{"compound": "H2* → 2 H* over hfac-covered Ru(0001) at an hfac density of 1.9 nm⁻²", "system": "1.59 nm² cell, hfac: hexafluoroacetylacetonate", "method": "harmonic transition-state theory on r2SCAN+rVV10//rev-vdW-DF2", "remark": "the same calculation in rev-vdW-DF2 missed its lab check on clean surfaces' barriers", "log10(k1/s⁻¹), forward step, T = 200 °C": 13.0, "log10(k1/s⁻¹), forward step, T = 300 °C": 13.1, "log10(k1/s⁻¹), forward step, T = 400 °C": 13.1, "log10 of the reverse rate constant in s⁻¹ at 300 °C, per site at unit coverages": 5.5, "log10 of the reactive sticking coefficient at 300 °C, neglecting site blocking by the layer": 0.0}
{"compound": "Hf0.5Zr0.5O2 with the monoclinic P21/c structure and dual cation substitution by Sr (6.25%) and Nb (12.5%)", "system": "zero stress, one Hf13Zr13Nb4Sr2O64 special quasirandom structure (SQS)", "method": "r2SCAN+rVV10", "remark": "not checked against measurements", "shortest lattice parameter of the pseudocubic cell [Å]": 5.126, "second-longest pseudocubic lattice parameter [Å]": 5.221, "max(apc, bpc, cpc) [Å]": 5.275}